{"compound": "the reaction RhH(CO)4* → Rh(CO)4* + H* on Rh(111) precovered with 6.0 CO per nm²", "system": "1.01 nm² cell", "method": "r2SCAN+rVV10//rev-vdW-DF2", "remark": "the same calculation in rev-vdW-DF2 missed its lab check on clean surfaces' barriers; a ligand is bound by another atom than usual; the layer rearranges into a higher form than its reference, and a lower one may exist; the slab's lower magnetic state isn't used", "Ea,rev (from separately adsorbed products) [eV]": 1.01}
{"compound": "molybdenum (Mo)", "space_group": "No. 229", "system": "(100) cleavage through a layer of substitutional Fe on Mo sites, Fe areal density 2.52 nm⁻², i.e. 1 per 4 in-plane primitive cells, uncharged cell, interlayer spacing 1.58 Å at the cut", "method": "r2SCAN+rVV10 on r2SCAN geometries", "remark": "not checked against measurements; not fully relaxed; r2SCAN probably overstates the clean faces' magnetism", "relaxed W_sep (total for the two surfaces) [J m-2]": 7.09}
{"compound": "HI on Al-terminated D0₂₃-ZrAl3(110)", "method": "detailed balance with unit sticking on rev-vdW-DF2", "remark": "this method missed its lab check on binding energies; some starts fell apart, so it may be short-lived", "log10 of the rate constant for desorption in s⁻¹ at 200 °C": 10.7, "log10 of the rate constant for desorption in s⁻¹ at 300 °C": 11.4, "log10 of the rate constant for desorption in s⁻¹ at 400 °C": 11.8}
{"compound": "Al7BN8", "space_group": "Cm", "system": "Pb on Al's site, an ordered alloy, on the 4b site with 4 N neighbours at a mean 1.90 Å", "method": "DD-RSH-CAM", "remark": "the carriers may be the host's own; a charge may not be stable; this method missed its lab check", "lowest stable charge state [e]": -3}
{"compound": "a single Al adatom at a close-packed step of W(110)", "method": "transition-state theory on r2SCAN+rVV10", "remark": "this method missed its lab check on barriers; the slab's magnetism may be an artefact", "rate constant k(25 °C) per path for terrace hops [s⁻¹]": 160, "rate constant k(100 °C) per path for terrace hops [s⁻¹]": 21000, "rate constant k(250 °C) per path for terrace hops [s⁻¹]": 5.3e+06, "rate constant k(400 °C) per path for terrace hops [s⁻¹]": 1.1e+08}
{"compound": "the reaction Al(CH3)* → Al* + CH3* on Al/Ir-terminated IrAl(110) precovered with 9.8 Al per nm²", "system": "1.02 nm² cell", "method": "harmonic transition-state theory on RPBE//rev-vdW-DF2", "remark": "an adsorbed state may be short-lived; the search may have missed a lower arrangement of the layer", "log10(k1/s⁻¹), forward step, T = 200 °C": 8.5, "log10(k1/s⁻¹), forward step, T = 300 °C": 9.2, "log10(k1/s⁻¹), forward step, T = 400 °C": 9.7}
{"compound": "amorphous InGaZnO_x (In/Ga/Zn molar ratio 1/4/1)", "system": "Ga atom (bonded to 5 O; 3.72 Å from the defect) at an O vacancy with one H 2.6 Å away (charge -1; as H on metal; the missing O was bonded to 1 In and 2 Ga; the metals nearest to the vacant site are Ga at 1.4 Å, In at 1.9 Å, Ga at 2.1 Å, Zn at 3.1 Å and Ga at 3.4 Å)", "method": "LAK on r2SCAN geometries", "remark": "such values missed their lab check; a learned potential made the glass; metals trap two of the electrons, and in HSE06 such forms are almost never as stable as charge +1", "C_Q (e²qQ/h) of ⁷¹Ga [MHz]": 11.0}
{"compound": "sublimation 1/2 Ti2(thd)2(OiPr)6(s) → TiC20H40O5(g)", "system": "molecular crystal, P-1, 1 formula unit per primitive cell, model packing from the Hf analogue (not observed), disordered crystal approximated by an ordered cell", "method": "PBE0-D4//rev-vdW-DF2", "remark": "the same calculation in rev-vdW-DF2 missed its lab check on differences between like compounds", "static-lattice sublimation energy [kJ mol⁻¹]": 133.4, "enthalpy change on sublimation at 298 K [kJ mol⁻¹]": 129.4}
{"compound": "amorphous Ga2O3", "system": "Ga atom (bonded to 4 O; 3.06 Å from the defect) at an O vacancy (charge +2; the missing O was bonded to 3 Ga; nearest metals Ga at 1.8 Å, Ga at 2.5 Å, Ga at 2.5 Å, Ga at 2.5 Å and Ga at 3.1 Å)", "method": "LAK on r2SCAN geometries", "remark": "such values missed their lab check; a learned potential made the glass; includes a lasting rearrangement of the glass", "C_Q (e²qQ/h) of ⁷¹Ga [MHz]": 24.7}
{"compound": "magnesium oxide (MgO)", "space_group": "No. 225", "system": "(Na_Mg–B_Mg) defect complex, charge +1, spin 1/2, about C1 symmetry, nucleus: Mg with 6 O at 2.02 to 2.12 Å, 2.11 Å from the atom with the most spin", "method": "HSE06", "remark": "the isotropic part lacks core polarization", "principal value of A(²⁵Mg) with the lowest magnitude [MHz]": 3.41, "magnesium-25 hyperfine interaction along the principal axis of second-strongest coupling [MHz]": 5.82, "largest-magnitude principal value of the ²⁵Mg hyperfine tensor [MHz]": 5.84}
{"compound": "interfacial Zn in the Cu(111)/Si3N4(0001) coincidence interface (beta polymorph of Si3N4)", "system": "Γ = 1/0.50 atoms/nm², 9:1 interface supercell, twisted by 0°, Si3N4 lattice strained -0.3% and -0.3%", "method": "r²SCAN", "remark": "not checked against measurements; an idealized interface, with no sites tried inside the Si3N4; the fracture surfaces are metastable; the conductor would break within itself first; holds only for this coverage, as the guest rebuilds the face; includes a transfer of charge that parted faces wouldn't have", "free-surface segregation energy of a substitutional solute in bulk copper, segregated to the Si3N4 fracture surface (negative if bound) [eV]": -0.85}
{"compound": "distorted, bare (100) slab of cubic TaN", "system": "Mo atom (in Cl4MoO; bonded to O and 4 Cl, and to N and 2 Ta of the surface) of reacted MoOCl4 (split into Cl4Mo (on N and Ta) and O (on Ta)), at a coverage of 0.65/nm²", "method": "r2SCAN ΔSCF on r2SCAN+rVV10 geometries", "remark": "not checked against measurements; the thin slab distorts; the surface is metastable, as it has a lower form; the slab is probably too thin, so it may be 0.4 eV off; other products may be lower; less sure for a transition metal in a compound", "work-function-corrected Mo 3d5/2 binding-energy shift (φ of the adsorbate-free surface added) relative to Mo coordinated by O and 4 Cl in the free MoOCl4 molecule [eV]": -8.37, "initial-state part of the Mo 3d5/2 shift (relative to Mo bonded to O and 4 Cl in gaseous MoOCl4, after adding the adsorbate-free surface's work function) [eV]": -4.89, "final-state (screening) part of the Mo 3d5/2 shift (relative to Mo bonded to O and 4 Cl in gaseous MoOCl4, after adding the adsorbate-free surface's work function) [eV]": -3.48}